Ge1 Pt10 Si4 [C2/m, no. 12] by PET-OMat-S (machine-learned potential) -> formation enthalpy -0.6 eV/atom